Simulation summary

Nd3Ni2Sn7 (Cmmm, no. 65) / r2SCAN / plasma frequency: 3.39 eV / rms Fermi velocity: 6.07 ×10⁵ m/s / resistivity times mean free path: 27.9 ×10⁻¹⁶ Ω m² / lowest plasma frequency: 2.70 eV / highest plasma frequency: 3.98 eV / resistivity times mean free path along best axis: 21.0 ×10⁻¹⁶ Ω m²